{"formula": "amorphous oxide of In and Ga in the atomic ratio 1:5", "case": "Ga atom (bonded to 4 O; 3.65 Å from the defect) at an O vacancy holding one H (charge -1; as H on metal; the missing O was bonded to 1 In and 2 Ga; nearest metals Ga at 1.6 Å, Ga at 2.0 Å, In at 2.2 Å, Ga at 3.3 Å and Ga at 3.3 Å)", "xc": "DFT-r2SCAN", "remark": "such values missed their lab check; a learned potential made the glass; metals trap two of the electrons, and in HSE06 such forms are almost never as stable as charge +1", "quadrupole coupling C_Q of ⁷¹Ga [MHz]": 8.0, "field-gradient asymmetry η": 0.33}